Computed values

1. free-standing (-111) slab of monoclinic (P21/c) HfO2 with 2 cation layers, exchange of one O for 2 F on both faces, 4 per face per 44 Å² cell: one-shot HSE06 on r2SCAN+rVV10 orbitals and geometries (remark: not checked against measurements; it may have no barrier to the lower form; only metastable; the k-mesh can miss a band edge) electron affinity (from the bulk band edge, mean of both faces) 5.08 eV
2. amorphous In-Ga oxide (In:Ga = 1:1), O atom (bonded to 1 In and 2 Ga at 1.87 to 2.07 Å), defect-free, quenched sample 3: LAK on r2SCAN geometries (remark: such values missed their lab check; a learned potential made the glass) quadrupole coupling C_Q of ¹⁷O 4.71 MHz
3. a shorted capacitor of tetragonal (P4mm) PbZr0.5Ti0.5O3 (001) between Pt(001) electrodes, 17 cation planes thick, ending in (Zr,Ti)O2, ordered alloy, fcc Pt strained to fit the film, abrupt single-domain model: r2SCAN+rVV10 (remark: this method missed its lab check; includes any change in the interface's bonding) change in the electron barrier on polarization switching (pointing away from the electrode minus toward it) 0.42 eV, change in the electron barrier on polarization switching (pointing away from the electrode minus toward it, scaled to a thick film) 0.43 eV, effective screening length 0.023 Å
4. rs-GaN with 4.17 cation% Zn and 4.17 cation% Zr, zero stress, one Ga44Zn2Zr2N48 special quasirandom structure (SQS): LDA (remark: the same calculation in HSE06 missed its lab check) theoretical band gap (counting any defect levels) 0.44 eV
5. amorphous indium gallium zinc oxide with an atomic ratio of In:Ga:Zn = 1:1:2, O atom (bonded to 1 In, 2 Ga and 1 Zn at 1.88 to 2.32 Å), defect-free quenched configuration #1: r2SCAN (remark: such values missed their lab check; a learned potential made the glass) quadrupole coupling C_Q of ¹⁷O -2.55 MHz, field-gradient asymmetry η 0.85
6. ferroelectric LiNbO3 in R3c, interstitial P: HSE06 (remark: a lower state may be missing; an unsure finite-size correction; the host's gap is unsure; this method missed its lab check) transition level above valence band (+5/+3) 3.03 eV, transition level below conduction band (+5/+3) 2.20 eV
7. antipolar orthorhombic (Pbca) HfO2 with N on 3.12% of the anion sites and compensating vacancies on 1.56% of the O sites, stress-free, Hf32O61N2 cell: HSE06 on r2SCAN+rVV10 geometries (remark: not checked against measurements) theoretical band gap (counting any defect levels) 4.71 eV
8. gas-phase reaction Ge2H6 + HF → GeH2(GeH3)F + H2: transition-state theory on ωB97M-V//PBE0-D3(BJ) (remark: not checked against measurements; the barrier from the reactants' complex may be much higher) log10 of the rate per molecule in s⁻¹ under 100 Pa of the co-reactant (200 °C) -13.2, log10 of the rate per molecule in s⁻¹ under 100 Pa of the co-reactant (300 °C) -10.2, log10 of the rate per molecule in s⁻¹ under 100 Pa of the co-reactant (400 °C) -8.1